First-principles data

[RPBE] Mo monomer on Cu(111) with a quarter of the first-layer atoms replaced by Ru (remark: not checked against measurements; the adatom is metastable, as it's lower once it enters or rearranges the surface; it may sink or react before it hops; the slab's magnetism may be an artefact; the added element's arrangement is assumed): hopping diffusion barrier E_hop along the lowest-barrier direction = 0.975 eV, adatom–substrate atom exchange barrier = 0.956 eV